Calculated properties

According to HSE06, an AgIr₂Mg₆(11-20) slab (P-3m1) (9.1 Å thick film) (remark: doubtful: it includes the strain energy of another functional's geometry) has a surface energy of 1.08 J/m².
According to HSE06, Fe replacing Cu (Fe_Cu) (site 2 of 2) in Ag₂Al₉Cu₂Ni₂ (P3m1) (sublattice concentration 1/6) has a substitution energy of 0.46 eV.
According to SCAN+rVV10, a neutral Co-on-Al antisite in Co3Ga2Al (P4/mmm) (24-atom cell, from the pure elements) (remark: doubtful: it includes the strain energy of another functional's geometry) has a formation energy of 1.38 eV.
At the r2SCAN level, Ge replacing Se (Ge_Se) in cinnabar-type HgSe (sublattice concentration 1/12) shows a calculated widest gap near the Fermi level of 0.355 eV and a calculated gap between filled and empty levels of 0.355 eV. Experimentally, undoped HgSe (F-43m) has a band gap of 0.0 eV (zero-gap material).
At the PBEsol level, ScGa3Al3N7 (R3m) shows a formation energy of -0.90 eV per atom.
At the SevenNet-l3i5+D3(BJ) (machine-learned potential) level, P replacing Se (P_Se) (site 1 of 3) in ordered WS₀.₅Se₁.₅ (Pmm2) (sublattice concentration 1/12) shows a substitution energy of 0.42 eV.
According to HSE06, Cs replacing Rb (Cs_Rb) in perovskite O₃RbU (sublattice concentration 1/8) has a substitution energy of 0.45 eV.
At the PBEsol level, a neutral Fe vacancy in Fe4Cu3CdO12 (Im-3) (40-atom cell, from the pure elements) (remark: doubtful) shows a formation energy of 4.07 eV.
According to r2SCAN, neutral interstitial Na (Naᵢ) in AgBr₆Na₂Sb (R3) (30-atom supercell, elemental reference states) has a formation energy of -0.73 eV.
According to AM05, Cr replacing Mn (Cr_Mn) in MnTiVW (F-43m) (sublattice concentration 1/8) has a density of states within about 0.4 eV of the Fermi level of 1.139 states/eV per atom.
According to PBEsol, MoV₆ (R-3) has a bulk modulus of 210 GPa.
According to r2SCAN+D3(BJ)-ATM, B replacing C (B_C) (next to 6 Ti) in CGaHfTi (P-3m1) (sublattice concentration 1/8) has a density of states within about 0.4 eV of the Fermi level of 0.357 states/eV per atom.
At the r2SCAN level, the (100) surface of Y2ScAu (Imm2) (10.7 Å film) shows a surface energy of 1.28 J/m².
According to HSE06, AsBiIr₂S₂ (P2₁) has a formation energy of -0.54 eV per atom.
At the r2SCAN level, ordered Ba₀.₂₅Sr₀.₇₅Ir (Pm) shows a density of 8.483 g/cm³, a mean distance to the nearest neighbour of 2.744 Å, a lattice constant a of 5.728 Å, a lattice constant b of 4.562 Å, a lattice constant c of 8.758 Å and a β of the conventional cell of 90.69 °.
At the HSE12 level, a (311) slab of damiaoite (In₂Pt) (9.6 Å thick film) (remark: doubtful: it includes the strain energy of another functional's geometry) shows a surface energy of 1.25 J/m².
At the MS1 level, a neutral Zr monovacancy (V_Zr) (next to 3 Se and 3 Te) in HfSe₃Te₃Zr₂ (P3m1) (36-atom supercell, elemental reference states) (remark: doubtful: it includes the strain energy of another functional's geometry) shows a formation energy of 4.74 eV.
According to PBEsol, the (010) surface of La2ZnPtO6 (P21/c) (5.7 Å film) has a work function of 5.00 eV.
According to PBEsol, neutral interstitial N (Nᵢ) in CMn₆N₂ (P-31m) (27 atoms/cell) has a density of states within about 0.4 eV of the Fermi level of 0.898 states/eV per atom, a spin polarisation near the Fermi level of 4.70 %, a net spin moment of the cell of 29.81 μB and a largest spin moment on one atom of 1.713 μB.
At the PBEsol level, Co replacing Fe (Co_Fe) in B₂Fe₂Ni (P4/mbm) (sublattice concentration 1/16) shows a lattice constant a of 5.303 Å, a lattice constant c of 2.930 Å, a mean distance from the doped site to its 6 nearest neighbours of 2.136 Å and a change in volume per atom of -0.048 %.
According to LAK, Te substituting for S in Fr2MgS2 (Ibam) (1 in 12) (remark: doubtful: it includes the strain energy of another functional's geometry) has a substitution energy of 1.03 eV.
According to BLYP, Ag3PtF7 (Cm) has a calculated widest gap near the Fermi level of 1.126 eV and a calculated gap between filled and empty levels of 1.126 eV.
According to r2SCAN+rVV10+SOC, the (010) surface of Cs3IrF6 (C2/m) (6.4 Å film) (remark: doubtful: it includes the strain energy of another functional's geometry) has a surface energy of 0.31 J/m².
According to HISS+SOC, the (100) surface of RbMgAgTe2 (I-4m2) (9.0 Å film) has an ionization energy of 4.83 eV.
According to rev-vdW-DF2, an ordered In₀.₅Al₀.₅S(110) slab (C2/m) (15.2 Å thick film) (remark: doubtful: it includes the strain energy of another functional's geometry) has a surface energy of 0.65 J/m².
According to r2SCAN, a Ca₂O₈Ru₃(110) slab (C2/m) (14.9 Å thick film) has a mean distance to the nearest neighbour of 2.001 Å, a distance between the film's outermost nuclei of 14.14 Å and a shortest distance between two atoms of 1.760 Å.
According to PBEsol, Mo substituting for Fe (site 1 of 4) in Fe13Ge3 (Pm-3m) (1 in 26) has a lattice constant a of 5.641 Å, a mean distance from the doped site to its 8 nearest neighbours of 2.478 Å and a change in volume per atom of 0.796 %.
At the HISS level, Co substituting for Ti in rhombohedral BaTiO3 (R3m) (1 in 9) (remark: doubtful) shows a calculated widest gap near the Fermi level of 2.572 eV. In the lab, undoped BaTiO3 (perovskite, P4mm) shows a band gap of 3.22 eV.
According to HSE06, Ir replacing Co (Ir_Co) (site 3 of 3) in Co₃Ta (I4/mmm) (sublattice concentration 1/24) has a density of states within about 0.4 eV of the Fermi level of 0.452 states/eV per atom.
According to HSE06, an O₃SeSr(001) slab (P2₁/m) (18.7 Å thick film) has a surface energy of 0.25 J/m².
According to mBEEF, the (010) surface of MnCo2 (Cmcm) (6.3 Å film) (remark: doubtful) has a magnetic moment of 2.31 μB per atom.
At the r2SCAN level, Co replacing Mn (Co_Mn) in I₃MnRb (P6₃/mmc) (sublattice concentration 1/6) shows a net spin moment of the cell of 2 μB and a largest spin moment on one atom of 4.458 μB.